Simulation summary

Crystal & Space group & Case & Method & Remark & Result \\
\hline
α-aluminum oxide & R3̄c & Ge substitutional on Al, charge -2, spin 1/2, about C3 symmetry, nucleus: O with 4 Al at 1.87 to 1.99 Å, 2.86 Å from the atom with the most spin, mean of 3 alike & HSE06 & this charge is never the stable one & Fermi contact hyperfine coupling a_iso of ¹⁷O -55.9 MHz; ¹⁷O anisotropic hfi parameter (A∥ − a)/2 -5.44 MHz; quadrupolar coupling constant χ of oxygen-17 2.44 MHz; quadrupolar asymmetry parameter ηQ 0.38; net unpaired spin inside the atomic Voronoi polyhedron 0.052 electrons; s-projected spin magnetization within the atom's PAW sphere 0.006 electrons \\
aqueous [Sr(H₂O)₉]²⁺ ion & - & tricapped trigonal prismatic, singlet & B3LYP-D4/C-PCM with no outer waters & - & shortest Sr–OH2 bond length 2.649 Å; maximum Sr–O(water) bond length 2.705 Å \\
Si-doped tetragonal ZrO₂ (P42/nmc) with 6.25% of the cation sites substituted & - & epitaxially strained to the (001) plane of the polar phase at +1% biaxial strain, in its own lowest-energy orientation, single Zr₃₀Si₂O₆₄ SQS & PBEsol & the same calculation in r2SCAN+rVV10 missed its lab check; the tetragonal cell is distorted, and is tetragonal only on average & excess energy over the monoclinic thin film 15.4 meV per formula unit \\
H-terminated Si(100)-(2×1) (one H per dimer atom) & - & O atom (in CO2; bonded to C, and to Si of the surface) of reacted CO2 (inserted into a surface Si-Si bond), adsorbate coverage of 0.85 per nm² & r2SCAN ΔSCF on r2SCAN+rVV10 geometries & other products may be lower & binding energy Eb of the oxygen 1s level with respect to the vacuum level of the surface without adsorbates (calibrated to one measured line) 536.79 eV \\
Ir(111) (clean surface) & - & surface Ir atom (bonded to 9 Ir, and to N of the adsorbate; level with the adsorbate-free surface's top heavy atom; one of 3 alike) beside the adsorbed product of the step N2H4 → NHNH2* + H* (N2H4 dissociates at a bond to H), adsorbate coverage of 0.98 per nm² & RPBE ΔSCF on r2SCAN+rVV10 geometries & the product may have lower forms & BE(Ir 4f7/2) relative to the Fermi edge with single-line experimental calibration 60.65 eV; ΔEB(Ir 4f7/2) relative to the substrate line -0.16 eV \\
the second transition state in the aqueous cleavage of the Ga-P bond of Ga(OH)2(H2O)-PH2 (a cluster model of GaP) by water & - & no further explicit waters, etchant at 1 mol/L, hydrolysis; at this point: Ga-P breaks & ωB97M-V/SMD//B3LYP-D4 & - & Wiberg bond order between the central Ga and the leaving P 0.23; net atomic charge of the gallium centre from intrinsic atomic orbitals 1.29 e; leaving-phosphorus IAO charge 0.13 e \\
a shorted capacitor of wurtzite AlN (0001) between Pt(110) electrodes & - & 8 cation planes thick, fcc Pt strained to fit the film, abrupt single-domain model & LDA on r2SCAN+rVV10 geometries & the same calculation in r2SCAN+rVV10 missed its lab check; an electrode reconstructed; includes any change in the interface's bonding & ΔΦB for electrons (P away from electrode − P toward electrode) 0.16 eV \\
3C-silicon carbide & F4̄3m & B substitutional on C, 3C polytype, charge +1, spin 1, about C3v symmetry, nucleus: Si with 3 C at 1.89 Å and 1 B at 1.93 Å, 1.93 Å from the atom with the most spin & r2SCAN on HSE06 geometries & the ground state is unsure; the isotropic part lacks core polarization & ²⁹Si isotropic hyperfine coupling constant 19.2 MHz; axial component b of the ²⁹Si hyperfine tensor (A∥ = a + 2b) 0.71 MHz \\
gaseous MoO2Cl2 & - & name: dichlorodioxomolybdenum & binary-encounter-Bethe (BEB) theory on Hartree-Fock orbitals with an ωB97M-V threshold & not checked against measurements; Hartree-Fock's electronic state may differ from DFT's & rate coefficient for ionization by electron impact (Maxwell–Boltzmann distribution, k_BT_e = 2 eV) 8.4e-17 m³/s; rate coefficient for ionization by electron impact (Maxwell–Boltzmann distribution, k_BT_e = 3 eV) 1.1e-15 m³/s; rate coefficient for ionization by electron impact (Maxwell–Boltzmann distribution, k_BT_e = 5 eV) 9.7e-15 m³/s; rate coefficient for ionization by electron impact (Maxwell–Boltzmann distribution, k_BT_e = 10 eV) 6.3e-14 m³/s \\
CuAu-I ordered InGaAs2 & P-4m2 & Tc on Ga's site, net spin 1 μB at charge +1 and 0 μB at charge 0 & DD-r2SCAN & such values missed their lab check & relaxation energy in charge state +1, from the equilibrium geometry of charge state 0 0.07 eV; HR factor, q = +1, starting at the q = 0 geometry 3.4; effective mode energy in charge state +1, one-dimensional +1/0 configuration coordinate 18 meV; relaxation energy in charge state 0, from the equilibrium geometry of charge state +1 0.07 eV; HR factor, q = 0, starting at the q = +1 geometry 3.4; effective mode energy in charge state 0, one-dimensional +1/0 configuration coordinate 19 meV \\
low-density amorphous InGaZnO₄ (5.24 g/cm³) & - & O atom (bonded to 2 In and 1 Zn at 1.92 to 2.09 Å), defect-free, melt-quenched sample 2 & r2SCAN with semicore states & such values missed their lab check; a learned potential made the glass & ¹⁷O quadrupole coupling constant (C_Q) 5.28 MHz \\
wurtzite GaN & P63mc & vacancy of N, charge +2, spin 1/2, about C3v symmetry, nucleus: N with 4 Ga at 1.89 to 1.98 Å, 1.89 Å from the atom with the most spin, mean of 6 alike & HSE06 & this charge is never the stable one & p contribution to the site's PAW-sphere spin magnetisation 0.016 electrons \\
hydroxylated monoclinic ZrO2(-111), with 4.5 bridging OH per nm² & - & bis(ethylcyclopentadienyl)ruthenium adsorbed, 1.33 nm² cell & transition-state theory on rev-vdW-DF2//r2SCAN+rVV10 & not checked against measurements & Arrhenius activation energy for molecular desorption (250 °C) 0.76 eV; lg(k_des/s⁻¹), molecular desorption, T = 150 °C 8.7; lg(k_des/s⁻¹), molecular desorption, T = 250 °C 10.5; lg(k_des/s⁻¹), molecular desorption, T = 350 °C 11.6; lg(k_des/s⁻¹), molecular desorption, T = 450 °C 12.4 \\
aqueous cleavage of the P-O bond of [PH(O)2-OCH2CH3]⁻ by OH⁻ & - & 3 added explicit waters, c(etchant) = 1 mol/L, along the associative path & DLPNO-CCSD(T)/CBS//B3LYP-D4 plus ωB97M-V/SMD solvation & this method missed its lab check; continuum solvation is poor at so high a charge & Gibbs energy of activation at 25 °C taken as the largest increase from the reactants or any preceding minimum 125.7 kJ/mol; log10 of the Eyring rate constant per bond (s⁻¹) at 25 °C and 1 M etchant -9.2 \\
interstitial H in amorphous In-Zn-O with an In/Zn atomic ratio of 1/3 & - & charge -1, H bonded to an O whose Zn neighbours lie at 2.01, 2.04, 2.07 Å, next O at 1.61 Å from the H & r2SCAN & a learned potential made the glass; this method's wavenumbers just missed their lab check & harmonic O-H stretching frequency 2888 cm⁻¹; O–H bond length 1.007 Å; Bader charge on H 0.63 e \\
amorphous In-Ga-Zn-O (In:Ga:Zn = 3:2:1) & - & In atom (bonded to 5 O; 3.48 Å from the defect) at an O vacancy (charge 0; the missing O was bonded to 2 In and 2 Ga; nearest metals In at 2.1 Å, In at 2.1 Å, Ga at 2.1 Å, Ga at 2.4 Å and In at 3.5 Å) & r2SCAN & such values missed their lab check, which had only other elements; a learned potential made the glass & C_Q (e²qQ/h) of ¹¹⁵In -96 MHz; ηQ 0.22 \\
phase change Al₂(NiPr₂)₂H₄ (solid) → Al₂(NiPr₂)₂H₄ (gas) & - & molecular crystal, SG C2/c, 2 f.u./primitive cell & r2SCAN-D4//rev-vdW-DF2 & the same calculation in rev-vdW-DF2 missed its lab check on differences between like compounds & electronic sublimation energy (no vibrational corrections) 106.9 kJ/mol; sublimation enthalpy ΔH_sub at 298 K 103.7 kJ/mol; van der Waals (D4) contribution to the static-lattice sublimation energy 66.9 kJ/mol \\
t-phase HfO₂ (P42/nmc) with 12.5% Pr (cation-site basis) and 3.12% compensating O vacancies (O-site basis) & - & relaxed lattice parameters and positions (zero stress), one Hf₂₈Pr₄O₆₂ SQS, no configurational averaging & r2SCAN+rVV10 & this method missed its lab check; the tetragonal cell is distorted, and is tetragonal only on average; the cell is held, and may deform if free & ⟨ε^S⟩, static relative permittivity 50.4; lowest principal static κ at fixed strain 23.9; intermediate principal component of the static permittivity tensor (clamped) 60.5; largest principal static dielectric constant at fixed strain 66.9 \\
gas-phase reaction CoCl2(thf) → CoCl2 + THF & - & thf: tetrahydrofuran & r2SCAN-D4//PBE0-D3(BJ) & this method missed its lab check & bond dissociation enthalpy, ΔH_298 87.9 kJ/mol \\
amorphous SiO2 with 4.1 OH per nm² & - & reaction O-H* + O-ZrCl3* → (O)2ZrCl2* + HCl (later ligand exchange; following O-H* + ZrCl4 → O-ZrCl3* + HCl; the grafted Zr is bonded to one O and one OH of the surface), 1.45 nm² cell & transition-state theory on ωB97M-V//r2SCAN+rVV10 & r2SCAN+rVV10 missed its lab check on barriers; a higher saddle may lie on the way; one patch of a glass that a learned potential made; the products lie above the transition state; the saddle may be that of another motion & log10(k/s⁻¹) at 100 °C 6.4; log10(k/s⁻¹) at 200 °C 7.7; log10(k/s⁻¹) at 300 °C 8.6; log10(k/s⁻¹) at 400 °C 9.2 \\
gaseous Ru(CO)(NH3) & - & name: ammine(carbonyl)ruthenium & ωB97M-V//ωB97X-D3(BJ) & not checked against measurements; a ground state's spin is unsure & AIE 6.48 eV \\
elemental silver (Ag) & Fm3̄m & (001)[100] shear loading, all other σij = 0 & PBEsol & the same calculation in r2SCAN missed its lab check & theoretical strength in shear τth (first local maximum of the Cauchy stress) 3.67 GPa \\
decomposition of the AlO adsorbate to Al and O adatoms on molybdenum (110) & - & - & rev-vdW-DF2 & this method missed its lab check; the saddle has no imaginary mode on a rigid slab & barrier height from the adsorbed reactant to the transition state 0.18 eV \\
substitutional yttrium at the Hf site in the 180° polarization domain wall lying on (010) in Pca2_1 HfO₂ & - & with the tetragonal pattern kept and the polar layers in register, at -1% biaxial strain across the polar axis, charge -1, defect at (0, 0, 0) of the non-polar parent's cell, one defect per 53 Å² of wall, wall moving with oxygen staying in its cation tetrahedron & r2SCAN on r2SCAN+rVV10 geometries & not checked against measurements & ΔE‡ for motion of the undefected domain wall, same area of wall 0.235 eV \\